Calculated properties

| compound | space group | system | functional | remark | result |
|---|---|---|---|---|---|
| 2H-aluminum nitride | - | nitrogen-on-aluminum antisite, charge -3, spin 1/2, about C1 symmetry, nucleus: N with 1 N at 1.34 Å and 2 Al at 1.81 Å, 1.34 Å from the atom with the most spin | r2SCAN on HSE06 geometries | - | ¹⁴N quadrupole coupling constant e²qQ/h -3.83 MHz; site spin magnetisation (Voronoi-cell integration) 0.400 electrons |
| beta-silicon nitride | - | nitrogen-site sulfur, charge -2, spin 1/2, on the N site with 3 Si at a mean 1.74 Å, about C1 symmetry, nucleus: N with 3 Si at 1.71 to 1.80 Å, 1.8 Å from the atom with the most spin | r2SCAN on HSE06 geometries | this charge is never the stable one | ¹⁴N quadrupole coupling constant e²qQ/h -2.35 MHz; site spin magnetisation (Voronoi-cell integration) 0.074 electrons |
| Si2N2O | Cmc21 | vacancy of Si, charge -3, spin 1/2, about C1 symmetry, nucleus: N with 2 Si at 1.63 Å, 3.0 Å from the atom with the most spin | r2SCAN on HSE06 geometries | - | ¹⁴N quadrupole coupling constant e²qQ/h -0.97 MHz; site spin magnetisation (Voronoi-cell integration) 0.041 electrons |
| wurtzite gallium nitride | - | boron-nitrogen pair (B_Ga–N_i), charge +2, spin 1/2, about Cs symmetry, nucleus: N with 2 N at 1.39 Å and 1 B at 1.45 Å, part of the defect and with the most spin | r2SCAN on HSE06 geometries | - | ¹⁴N quadrupole coupling constant e²qQ/h 4.21 MHz; site spin magnetisation (Voronoi-cell integration) 0.514 electrons |
| monoclinic HfO2 | P21/c | interstitial H next to interstitial N, charge -1, spin 1/2, about C1 symmetry, nucleus: N with 1 H at 1.01 Å and 3 Hf at 2.21 to 2.32 Å, part of the defect and with the most spin | DD-PBE0 on HSE06 geometries | this charge is never the stable one; the sign means little, as η is near 1 | ¹⁴N quadrupole coupling constant e²qQ/h -2.90 MHz |
| wurtzite zinc oxide | P6_3mc, no. 186 | fluorine-nitrogen pair (F_O–N_O), charge +1, spin 1/2, about Cs symmetry, nucleus: N with 4 Zn at 1.91 to 2.04 Å, part of the defect and with the most spin | r2SCAN on HSE06 geometries | - | ¹⁴N quadrupole coupling constant e²qQ/h 4.56 MHz; site spin magnetisation (Voronoi-cell integration) 0.583 electrons |
| cubic boron nitride | - | nitrogen-site oxygen, charge 0, spin 1/2, about Td symmetry, nucleus: N with 4 B at 1.56 to 1.57 Å, 2.98 Å from the atom with the most spin, mean of 6 alike | r2SCAN on HSE06 geometries | this charge is never the stable one; may not be the lowest state of this charge; not fully relaxed; the cell is far too small for this state | ¹⁴N quadrupole coupling constant e²qQ/h -0.03 MHz; site spin magnetisation (Voronoi-cell integration) 0.004 electrons |